DFT results

| Formula | Space group | Functional | Remark | Bulk modulus K [GPa] | lab value |
|---|---|---|---|---|---|
| C6 Si5 W1 | No. 156 | PET-OMAD-S (machine-learned potential) | - | 218 | - |
| Ca1 I6 Mg1 V1 | No. 149 | rVV10 | - | 19 | - |
| Ba2 Fe1 O3 | No. 71 | HISS | doubtful: it relaxed to a cell whose proportions differ from the given one's by over 8% | 95 | - |
| Al2 S2 Te1 | No. 109 | PET-OMAD-S (machine-learned potential) | - | 30 | - |
| wulfenite (lead(II) molybdate) | No. 88 | DFT-PBEsol | - | 75 | bulk modulus 64 GPa (scheelite type, 298 K, K' fixed at 4) |
| ordered Na$_{1.5}$Li$_{0.5}$Te | No. 115 | DFT-PBEsol | - | 22 | - |
| Zr4GaC2S | P-6m2 | DFT-PBEsol | - | 154 | - |
| Br4 Cl1 Cs2 I1 Ti1 | No. 107 | PET-OMAD-S+D3(BJ) (machine-learned potential) | - | 17 | - |
| Ti2NbIr | P42/mmc | SevenNet-l3i5 (machine-learned potential) | - | 190 | - |
| Ge3 Mo1 Si1 V1 | No. 8 | DFT-PBEsol | - | 172 | - |
| In1 Mn1 Pt1 Rh1 | No. 216 | hybrid DFT (HSE06) | doubtful: the cell is unstable against strain in DFT | 164 | - |
| Br6 Hg1 In1 Rb1 | No. 149 | PET-OMat-S+D3(BJ) (machine-learned potential) | - | 14 | - |
| Sr2Pt3Sn | R-3m | PET-OMat-S (machine-learned potential) | - | 95 | - |
| Au1 In1 Ni1 Sn1 | No. 156 | hybrid DFT (HSE06) | - | 101 | - |
| ordered Sc$_{0.5}$Ga$_{0.5}$N | No. 65 | DFT-PBEsol | - | 211 | - |
| In2 O8 Sn1 Te1 | No. 65 | MACE-MPA-0+D3(BJ) (machine-learned potential) | - | 161 | - |